Simulation summary

[r2SCAN] CoHfSi (Cmcm, No. 63): average QTAIM atomic volume of Hf = 13.7 Å3, average QTAIM atomic volume of Co = 13.7 Å3, average QTAIM atomic volume of Si = 15.3 Å3
[r2SCAN] Zn8Ag3Y (P3m1, No. 156): average QTAIM atomic volume of Y = 15.3 Å3, average QTAIM atomic volume of Ag = 19.4 Å3, average QTAIM atomic volume of Zn = 15.0 Å3